{"formula": "AgHg2InTe4", "sg": "I-4", "xc": "hybrid DFT (HSE06)", "computed Eg^dir [eV]": 0.45, "computed Eg (with SOC) [eV]": 0.17}
{"formula": "Cd3ZnTe4", "sg": "I-42m, #121", "xc": "hybrid DFT (HSE06)", "computed Eg^dir [eV]": 1.68, "computed Eg (with SOC) [eV]": 1.38}